Calculated properties

Within r2SCAN+rVV10, Pt$_{3}$Sn(111)/1L InSe is found to have a unrelaxed work of separation of 0.577 J/m², a spacing of 2.85 Å, a work function of the contact of 5.10 eV and a change of vacuum level on adding the sheet of -0.362 eV.
Within r2SCAN+rVV10, CaHCl(001) on a SrTiO$_{3}$(100) substrate is found to have a work of separation of 0.630 J/m², a shortest distance across of 2.66 Å and an interface dipole of -0.713 eV.
Within r2SCAN+rVV10, Fm-3m LiCl(100) on C2/c SrSiO3(11-1) is found to have a work of separation of 0.527 J/m², a shortest distance across of 1.80 Å and an interface dipole of 0.165 eV.
Within r2SCAN+rVV10, Ba$_{3}$SnO(110) on an As$_{2}$Se$_{3}$(010) substrate is found to have a shortest distance across of 2.62 Å and an interface dipole of -2.53 eV.
SrBi$_{2}$O$_{4}$(100) grown on trigonal SiO$_{2}$(10$\bar{1}$1), coincidence cell 2 was studied in r2SCAN+rVV10 with HSE06 band edges, where its valence offset (film less substrate) equals 1.61 eV and its conduction offset (film less substrate) equals -2.72 eV.
Within r2SCAN+rVV10, antimonene on InSe is found to have a binding energy of 11.4 meV/Å², a spacing of 3.71 Å and an interface dipole of -0.0779 eV.
tetragonal GeO$_{2}$(100) grown on SrO$_{2}$(001) was studied in r2SCAN+rVV10 with HSE06 band edges, where its valence offset (film less substrate) equals -2.87 eV and its conduction offset (film less substrate) equals -3.82 eV.
wolframite-type ScTaO$_{4}$ (P2/c, No. 13) was studied in an optimally tuned hybrid with spin-orbit coupling, where its theoretical band gap equals 6.41 eV.
Nb$_{4}$AlC$_{3}$(0001) on a Cu(110) substrate, coincidence cell 4 was studied in r2SCAN+rVV10, where its work of separation equals 3.70 J/m², its shortest distance across equals 2.44 Å and its contact potential equals 0.0802 eV.
Within r2SCAN, AlMo on amorphous HfO2 (remark: a learned potential made the glass; this method failed a lab check: effective work function on HfO₂) is found to have an effective work function of 3.69 eV.
Au(111) deposited on GaPO$_{4}$(10$\bar{1}$2), coincidence cell 2 was studied in r2SCAN+rVV10 with HSE06 band edges (remark: this method failed a lab check: a barrier's change between two metals on one substrate), where its electron barrier equals 2.25 eV and its hole barrier equals 4.47 eV.
Immm Na2PtO2(001) on P21/m TiS3(001), fit 2 was studied in r2SCAN+rVV10 with HSE06 band edges, where its valence offset (film less substrate) equals -0.109 eV and its conduction offset (film less substrate) equals 1.99 eV.
Within r2SCAN, a SrCu$_{2}$O$_{2}$(103) slab (I4$_{1}$/amd, No. 141) is found to have a surface energy of 0.91 J/m2.
Within r2SCAN+rVV10 with HSE06 band edges, SrIn$_{2}$O$_{4}$(001) grown on SrTiO$_{3}$(110) is found to have a valence offset (film less substrate) of 0.115 eV and a conduction offset (film less substrate) of 0.267 eV.
Within r2SCAN+rVV10 with HSE06 band edges, F-43m SiC(100) on Pa-3 PtAs2(100) is found to have a valence offset (film less substrate) of -1.48 eV and a conduction offset (film less substrate) of 0.0253 eV.
Within r2SCAN+rVV10, Li(110) on CaF$_{2}$(111) (fluorite structure) (remark: this method failed a lab check: a work of adhesion's change between two substrates) is found to have a work of separation of 0.410 J/m², a work of adhesion (at most twice the metal's surface energy) of 0.409 J/m² and a contact angle of 105 degrees.
Within r2SCAN+rVV10 with HSE06 band edges, ZnSe(100) grown on BaO(100) is found to have a valence offset (film less substrate) of 0.890 eV and a conduction offset (film less substrate) of 0.00461 eV.
Within r2SCAN+rVV10, RbN$_{3}$(101) on an YPO$_{4}$(110) substrate is found to have a work of separation of 0.763 J/m², a shortest distance across of 2.36 Å and an interface dipole of -1.75 eV.
Within r2SCAN+rVV10, BaAg$_{5}$(10$\bar{1}$0) on a monoclinic Ga$_{2}$O$_{3}$(100) substrate is found to have a shortest distance across of 2.63 Å and an interface dipole of -1.34 eV.
Within r2SCAN+rVV10, CdZnTe$_{2}$(100) [zincblende (110)] on a Bi$_{2}$SiO$_{5}$(110) substrate is found to have a work of separation of 0.414 J/m², a shortest distance across of 2.17 Å and an interface dipole of 1.02 eV.
Within r2SCAN+rVV10, I41/amd YSi2(001) on Pm-3m YPd3(100) is found to have a work of separation of 4.74 J/m², a shortest distance across of 2.36 Å and a contact potential of -0.199 eV.
Within r2SCAN with HSE06 band edges, a-Al$_{2}$O$_{3}$ with an AuCu overlayer (remark: a learned potential made the glass; doubtful) is found to have a hole barrier of 3.77 eV.
Ru(0001) on AlF$_{3}$(01$\bar{1}$2) (rhombohedral trifluoride structure) was studied in r2SCAN+rVV10, where its spacing equals 2.09 Å.
Within r2SCAN, CoIr on amorphous HfO2 (remark: a learned potential made the glass; this method failed a lab check: effective work function on HfO₂) is found to have an effective work function of 4.60 eV.
Within r2SCAN+rVV10, TiSi(110) on a FeNi(001) substrate is found to have a work of separation of 4.24 J/m², a shortest distance across of 2.23 Å and a contact potential of -0.431 eV.
L10 PdAg was studied in r2SCAN, where its formation energy equals -0.06 eV/atom.
hexagonal NbN(10$\bar{1}$0) deposited on CaMg$_{2}$As$_{2}$(10$\bar{1}$1), coincidence cell 2 was studied in r2SCAN+rVV10 with HSE06 band edges (remark: this method failed a lab check: a barrier's change between two metals on one substrate), where its electron barrier equals 1.79 eV and its hole barrier equals 0.0532 eV.
ThRh$_{3}$(111) on an Au(111) substrate was studied in r2SCAN+rVV10, where its work of separation equals 3.17 J/m², its shortest distance across equals 2.80 Å and its contact potential equals -1.22 eV.
Within r2SCAN+rVV10, cubic CdSe(110) on a CaO(100) substrate is found to have a work of separation of 0.418 J/m², a shortest distance across of 2.28 Å and an interface dipole of 1.57 eV.
Within r2SCAN+rVV10, BaZrO$_{3}$(100) on a ZnGa$_{2}$O$_{4}$(100) substrate is found to have a work of separation of 1.86 J/m², a shortest distance across of 1.91 Å and an interface dipole of -2.08 eV.
Within r2SCAN+rVV10, I41/amd Mo2N(100) on F-43m ZnS(110) (remark: this method failed a lab check: work of separation) is found to have a work of separation of 1.35 J/m².
a-HfO$_{2}$ with a Pb overlayer was studied in r2SCAN with HSE06 band edges (remark: a learned potential made the glass; doubtful), where its hole barrier equals 3.75 eV.